Simulation summary

a single Mo adatom on Mo(110) with Ir in a quarter of its top layer; r²SCAN+rVV10 (remark: the added element's arrangement is assumed); shortest interatomic distance to Mo at the top of the lowest hopping barrier 2.25 Å; height above the topmost atom of the clean surface at the saddle point of the lowest-barrier hop 1.75 Å; net atomic charge from Bader analysis at the saddle of the easiest hop 0.06 e; magnitude of the adatom's Hirshfeld spin moment at the transition state of the lowest-barrier hop 0.00 μ_B